| compound | space group | method | remark | energy of mixing from NbSn2S4Se2 and NbSn2Te4Se2 in the C2/m structure [meV/atom] |
|---|---|---|---|---|
| monoclinic NbSn₂Te₂S₂Se₂ | Cm | OFR2 | doubtful: it includes the strain energy of another functional's geometry | -1.036 |
| monoclinic NbSn₂TeS₃Se₂ | Cm | HSE06+D3(BJ) | doubtful: it includes the strain energy of another functional's geometry | -0.799 |